Computed values

With GGA-PBEsol, we obtain for YZr₃N₅ (Cm) (compare: mixture) a PBEsol equilibrium volume of 13.63 Å³ per atom and an energy of formation ΔE_f (GGA-PBEsol) of -1.714 eV/atom.
With HSE06 with PBEsol spin-orbit shift, we obtain for Nb-doped MoS₂ (10^19.5 cm⁻³) grown at 1100 °C with an anion share of 0.85 an acceptor level measured from the valence-band edge of 0.167 eV.
With r²SCAN, we obtain for Br/Si₃/CH3 under 1% tensile strain with an electron density of 1.9×10¹³ cm⁻² an electric-field-induced band gap shift of 24 meV and a capacitance-equivalent thickness t_CET of 1.45 nm.
Calculations on Th₂Ge (I4/mcm) with GGA-PBE yield a magnetic moment of 0.00 μB/atom.
With PET-OMat, on slabs that it relaxed and DFT didn't, we obtain for LiRhF₄ (P2₁/c) a Wulff-averaged surface energy from slabs optimized solely with a machine-learned force field of 0.55 J/m2, a surface area contribution of the main facet family to the equilibrium morphology (slabs optimised with an ML potential alone) of 45 %, a flatness of the Wulff polyhedron from surface slabs optimised solely by an ML potential of 1.08, an elongation of the equilibrium crystal shape from slabs relaxed only with a machine-learning interatomic potential of 1.2 and a Wulff shape sphericity from slabs relaxed only with a machine-learned potential of 0.90.
With r²SCAN, we obtain for KLi₅Nb₆O₁₂ (P3̄m1) a magnetic moment of 0.00 μB/atom.
Calculations on Th₂Ni₂I (P6̄m2) with r2SCAN+rVV10 yield a proportion of the equilibrium particle surface occupied by the dominant facet type of 42 % and a crystal elongation from the Wulff construction of 1.
Calculations on Bi2MnO6 (P312) with r²SCAN yield an average volume per atom of 13.3 Å³ per atom.
With the study of a defect (r2SCAN+rVV10, against HSE06's band edges), we obtain for interstitial H in FeAsP3 (C2/c) a defect formation enthalpy at mid-gap E_F under the growth conditions most favourable to the defect of 1.54 eV.
With r2SCAN+D4, we obtain for BiAlO₃ (R3̄) an average volume per atom of 14.2 Å³ per atom.
With learned potential, on a structure that it relaxed and DFT didn't, we obtain for the (11-21) surface of LaNiZn (P-62m) an adsorption energy of atomic nitrogen with the structure optimized and evaluated by a machine-learning potential of -1.10 eV.
With r²SCAN, we obtain for KNaMg₂H₆ (Fm3̄m) an average volume per atom of 11.9 Å³ per atom.
Calculations on L-SbOF (Pnma) with r²SCAN yield a crystal density of 5.13 g cm⁻³, a decomposition energy ΔE_d (compound minus competing phases) of -8 meV per atom and a cohesive energy per atom of 4.00 eV/atom.
Calculations on the LuRhIn (210) surface (Pnma) with r²SCAN yield a final-state energy for CH₄ dissociation onto adjacent sites (r2SCAN) of 0.01 eV and an adsorption energy of the undissociated CH₄ molecule with the r²SCAN meta-GGA of -0.22 eV.
With GGA-PBE, we obtain for the CsCu₄Au₄ (001) surface (P4/mmm) a γ_surf of 0.20 J/m2.
With PET-MAD, by classical dynamics, we obtain for lanarkite-type Pb₂MoO₅ (element: O, temperature: 1200, vacancies: 2) (remark: an upper limit) a log10 O self-diffusivity (or upper limit) in MD simulations with a universal machine-learned force field at T = 1200 K and 2% O-site vacancy concentration of -7.90 cm²/s and a log σ_ion (or upper bound) for O from uMLIP MD at T = 1200 K and 2% O-site vacancy concentration of -2.61 S/cm.
With r²SCAN, we obtain for the (0001) surface of ScTi10As12 (R3m) a γ_surf of 0.32 J/m2.
Calculations on the GaInAsSb/InAs heterostructure with a cation-first interface and +0.25% strain in InAs with VASP (PBE) (remark: positive if it keeps its carrier in the second material) yield a VB offset of -0.326 eV and a conduction band discontinuity of 0.162 eV.
With r2SCAN+rVV10, we obtain for Ba₃In₂N₂ (Cmcm) a magnetic moment of 0.00 μB/atom.
With RPBE with the computational hydrogen electrode, we obtain for the Pt overlayer on Pd/Ir(111) (−1.8% applied strain) an ORR overpotential of 0.409 V.
With r²SCAN, we obtain for the tetragonal Ruddlesden-Popper Sr₃Hf₂O₇ (001) surface (I4/mmm) a γ_surf of 0.93 J/m2.
With r²SCAN, we obtain for Hᵢ in Ni₂AlSi₃ (Pn3̄m) a H–host binding energy for a single guest atom of -1.28 eV, a partial atomic volume of a single added H atom of 3.6 Å^3 and a H-induced change in net cell magnetic moment (one atom added) of 0.00 Bohr magnetons.
Calculations on GeWO4 (P213) with r²SCAN yield an average volume per atom of 16.1 Å³ per atom.
With r2SCAN+rVV10, we obtain for the BaBe₂Se₃ (010) surface (Cmcm) a γ_surf of 0.40 J/m2.
Calculations on LiYO₂ (Pnma) with HSE yield a calculated direct band gap of 6.37 eV.
With r2SCAN+rVV10, we obtain for CsPaO₃ (Fd3̄m) an E_f of -3.34 eV/atom.
Calculations on the (211) surface of YNi (Pm-3m) (no spin) with GGA-PBE yield a γ_surf of 1.19 J/m2.
Calculations on Cs₂SnO₂ (P1̄) with HSE yield a calculated electronic band gap of 2.64 eV.
With r2SCAN+rVV10, we obtain for PbSnTe₂ (P4/nmm) a calculated direct band gap of 0.48 eV.
With evGW0, we obtain for LiInGeO₄ (P4₁22) a calculated electronic band gap of 5.09 eV.
With PET-OMat, on slabs that it relaxed and DFT didn't, we obtain for 1T-LiTiS₂ (P3̄m1) (face: (0 0 1)) a Wulff-averaged surface energy from slabs optimized solely with a machine-learned force field of 0.47 J/m2, a surface area contribution of the main facet family to the equilibrium morphology (slabs optimised with an ML potential alone) of 45 %, a flatness of the Wulff polyhedron from surface slabs optimised solely by an ML potential of 1.05, an elongation of the equilibrium crystal shape from slabs relaxed only with a machine-learning interatomic potential of 1, a Wulff shape sphericity from slabs relaxed only with a machine-learned potential of 0.90 and a fraction of the equilibrium crystal shape covered by {001} facets, from slabs relaxed only with a machine-learned potential of 0.0 %.
With r²SCAN, we obtain for rutile-type FeF₂ an E_f of -2.37 eV/atom. Experimentally, it has a formation enthalpy of -711.3 kJ/mol, or -2.457 eV/atom (298 K).